Compound; Symmetry; Theory; Result
monoclinic K₂SrNpS₄; P2/m; r2SCAN+rVV10; "calculated direct band gap 1.05 eV; calculated energy gap including spin-orbit interaction 0.99 eV"
rhombohedral Rb₄U₃PuSe₈; R-3m; r2SCAN+rVV10; "U spin moment magnitude (with SOC) 2.50 μB; Pu spin moment magnitude (with SOC) 4.81 μB; net spin moment μ_S from a spin-orbit calculation 13.52 μB per formula unit"